Computed values

ThMo$_{6}$Se$_{3}$S$_{5}$ (#146) / r²SCAN+rVV10 / shear modulus 52 GPa / Young's modulus 134 GPa
Pt$_{3}$Cd$_{7}$ (#44) / r2SCAN / energy of formation -0.3 eV/atom
Cs$_{2}$TlYI$_{6}$ (#14) / r²SCAN+rVV10 / density 4.67 g/cm³ / energy above competing phases 19 meV/atom / cohesive energy 3.23 eV/atom
Sn$_{3}$Nb$_{4}$O$_{16}$ (#5) / HSE06 / calculated band gap 4.5 eV